Simulation summary

crystal; space group; system; method; remark; isotropic ²⁷Al hyperfine coupling a [MHz]; axial ²⁷Al hyperfine coupling b (A∥ = a + 2b) [MHz]
aluminum nitride; -; point defect Pd_Al, charge -1, spin 1, about Cs symmetry, nucleus: Al with 4 N at 1.89 to 1.91 Å, 4.94 Å from the atom with the most spin; DD-PBE0 on HSE06 geometries; the isotropic part lacks core polarization; 5.28; 0.68
α-Al2O3; R-3c; C on O's site next to Zr on Al's site, charge 0, spin 1/2, about C1 symmetry, nucleus: Al with 5 O at 1.87 to 2.05 Å and 1 C at 1.92 Å, 1.92 Å from the atom with the most spin; PBEsol on HSE06 geometries; the isotropic part lacks core polarization; -30.2; 0.79